Q: What does r2SCAN with HSE06 band edges give for Be incorporated on the Si sublattice (Be_Si) in zircon (ZrSiO₄)?
A: The highest stable charge is 1 e and the lowest stable charge is -2 e.

Q: What does optB88-vdW//rev-vdW-DF2 give for an adlayer of RuCp on Al/Ru-terminated RuAl(110) (in-plane cell area 1.01 nm²) (remark: not checked against measurements)?
A: The mean formation energy per adsorbate (1.0 per nm², against Ru(s), CH4(g) and H2(g)) is 4.86 eV, the mean formation energy per adsorbate (2.0 per nm², against Ru(s), CH4(g) and H2(g)) is 4.89 eV, the mean formation energy per adsorbate (3.0 per nm², against Ru(s), CH4(g) and H2(g)) is 4.98 eV and the mean formation energy per adsorbate (3.9 per nm², against Ru(s), CH4(g) and H2(g)) is 5.00 eV.

Q: What does rev-vdW-DF2 give for the reaction Al(CH3CH(CH2)CH3)2(iPr-amd)* → Al(CH3CH(CH2)CH3)(iPr-amd)* + CH3CH(CH2)CH3* on Al-terminated Ni2Al3(10-11) (iPr-amd: N,N'-diisopropylacetamidinate)?
A: The Al-C distance in the transition state (breaking bond) is 2.36 Å, the magnitude of the transition state's imaginary frequency (rigid slab) is 484 cm-1, the net Bader charge on the adsorbate in the transition state is -1.83 e and the zero-point correction to the forward barrier is -0.03 eV.

Q: What does r2SCAN-D4/SMD//B3LYP-D4 give for the aqueous oxidation of the Ge-Si bond of Ge(OH)-Si at a corner of a ten-atom cage cut from silicon and capped with H, as on a (111) face, with Si elsewhere (a cluster model of SiGe) by H2O2 (+3 explicit H₂O, c(etchant) = 1 mol/L, stepwise oxidation, alternative to the most favorable path found) (remark: this method missed its lab check; ωB97M-V's barriers for Ge and SiGe are far above those from measured etch rates)?
A: The Gibbs energy barrier at 25 °C (largest rise from the reactants or any minimum reached first) is 57.6 kJ/mol.

Task: estimate the r²SCAN result for an In atom (bonded to 7 O; 3.79 Å from the defect) at an O vacancy holding one H (charge +1; as H on metal; the missing O was bonded to 1 Ga and 3 Zn; nearest metals Zn at 2.0 Å, Zn at 2.2 Å, Ga at 2.3 Å, Zn at 2.7 Å and Zn at 3.3 Å) in a-InGaZnO (In:Ga:Zn = 2:1:2) (remark: not checked against measurements; a learned potential made the glass; without the cell's charged background, about 0.2 eV higher per unit of positive charge; with the core hole its sign may differ).
Answer: initial-state In 1s binding-energy shift (relative to its element's mean in the defect-free film) -0.01 eV and initial-state In 1s binding-energy shift (relative to the same atom without the defect) 0.04 eV

Q: What does r²SCAN give for Ca interstitial in hydrogenated amorphous silicon carbonitride (a-SiCN:H, 21 at.% H) (Fermi energy at midgap) (remark: not checked against measurements; the glass is a bond-switching model; no lower charge was tried; the guest binds to a flaw of the glass in some cells)?
A: The most stable charge state is 0.00 e.

Task: estimate the HSE06 on r2SCAN geometries result for Be substituting for Ga at the As-core vacancy-type Frank partial dislocation in gallium monoarsenide (F4̄3m) (b = 1/3⟨111⟩, line direction ⟨110⟩, stacking fault on (111), lowest-energy core structure found, one defect per 16.0 Å of dislocation line) (remark: the same calculation in r2SCAN missed its lab check in Si; includes the potential of a charged line, which depends on the cell).
Answer: binding energy to the dislocation (positive if they attract, charge -1) 0.05 eV

Task: estimate the r2SCAN-D4//ωB97X-D3(BJ) result for the gas-phase reaction Hf(CH3O)(MeCp)2(CH3) + Si(O)(OSiH3)2 → Hf(OSi(OSiH3)2(cyclo[C(CH3)CHCHCHCH]))(CH3O)(MeCp)(CH3) (second reactant: a molecular model of a silanone, which is an Si=O; surface modeled: silica) (remark: not checked against measurements).
Answer: activation enthalpy at 298 K (from separated reactants, singlet path) 5.0 kJ/mol